We ran r²SCAN on the H_i-Zn_Ga associate in InGaZnO4 in P2/m (row-ordered Ga/Zn, charge state 0) and found that its Bader charge of In (one atom 3.1 Å from the defect's centre) is 1.91 e, its Bader charge of O (mean over 2 atoms 3.2 Å from the defect's centre) is -1.28 e, its Bader charge of O (mean over 2 atoms 3.7 Å from the defect's centre) is -1.30 e, its Bader charge of Zn (mean over 2 atoms 3.8 Å from the defect's centre) is 1.34 e, its Bader charge of Zn (mean over 2 atoms 4.0 Å from the defect's centre) is 1.32 e and its Bader charge of O (one atom 4.9 Å from the defect's centre) is -1.31 e.